Calculated properties

Within RPBE//rev-vdW-DF2, the reaction CH3CH* + O* → CH3C* + OH* on Ru(10-11) is found to have an activation energy relative to the separately adsorbed reactants of 1.08 eV.
Within optB88-vdW//rev-vdW-DF2, the reaction MoO2Br2* + Si* → MoO2Br* + SiBr* on Mo(111) (remark: the same calculation in rev-vdW-DF2 missed its lab check; a reactant or product has no intact minimum) is found to have an activation energy relative to the separately adsorbed reactants of 0.91 eV.